{"compound": "Ca2Mg2O12Sb2W", "space_group": "#12", "system": "pair: Ca Mg", "method": "PET-MAD scaled to r2SCAN, in a cluster expansion on structures that the potential relaxed and DFT didn't", "antisite defect fraction x_AS(1000 K) from a DFT-scaled MLFF cluster expansion [%]": 0.0, "energy of ordering from an MLFF-trained cluster expansion scaled to density functional theory [meV per atom]": 75}